First-principles data

| Formula | System | Method | Remark | Gas-phase electronic part of the Gibbs energy barrier at 25 °C [kJ/mol] | Continuum solvation part of the Gibbs energy barrier at 25 °C [kJ/mol] | Zero-point part of the Gibbs energy barrier at 25 °C [kJ/mol] | Thermal enthalpy part of the Gibbs energy barrier at 25 °C [kJ/mol] | Entropic (-TΔS) part of the Gibbs energy barrier at 25 °C [kJ/mol] |
|---|---|---|---|---|---|---|---|---|
| reaction of HCl with Al(OH)2(H2O)–SbH2 (model compound for AlSb) that cleaves the Al–Sb linkage in aqueous solution | 3 further explicit waters, etchant at 1 mol/L, its parts already together, a path on which the metal first binds the new group | ωB97M-V/SMD//B3LYP-D4 | this method missed its lab check; the metal has fewer neighbors than in many solids, so may react far more easily than its film; the metal may hold too few waters; ωB97M-V's barriers on metals are below measured ones | 43.0 | -9.9 | -1.3 | -1.5 | 3.7 |
| the aqueous cleavage of the B-O bond of B(OH)2-OSi(OH)3 (a cluster model of borosilicate glass) by HF2⁻ | 6 further explicit waters, etchant at 1 mol/L, associative path | ωB97M-V/SMD//B3LYP-D4 | this method missed its lab check | -62.5 | 27.9 | 11.2 | -2.2 | 59.1 |